Simulation summary

Task: estimate the rev-vdW-DF2 result for the band of the symmetric Si-H stretch of SiH3 bonded to Ge (2 modes per cell) at the reacting site after the step Si2H6(g) → SiH3* + SiH3* (at two bonded surface atoms (bare Ge and bare Ge)) on otherwise H-covered Si(110) (1.3 nm² cell) (remark: not checked against measurements; the product may have lower forms).
Answer: integrated IR absorption intensity per cell, polarised along the surface normal 47 km/mol

Q: What does PBEsol give for the band of the wag of NH2 bonded to Si (mixed with the Si-N stretch of NH2 bonded to Si; 2 modes per cell) at the reacting site after the step N-H* + HfCl4 → N-HfCl3* + HCl on (101)-oriented alpha-cristobalite SiO₂ with 4.9 surface NH₂ sites per nm² (cell covering 1.6 square nanometres) (remark: not checked against measurements; one of several forms of this termination; the product may have lower forms; less sure, as it couples to atoms that were held)?
A: The integrated IR absorption intensity per cell, polarised along the surface normal is 12 km/mol.